SnGe5 (C2/m), (001) face, slab thickness 10.7 Å, H-passivated | HSEsol | calculated band gap: 1.08 eV
HfTiO4 (I41md) | DFT-PBEsol | calculated band gap: 2.36 eV [measured: HfTiO4 (orthorhombic, Pbcn): optical gap = 3.42 eV (film, annealed, indirect allowed transition, XPS Hf:Ti 0.38:0.62, optical absorption)]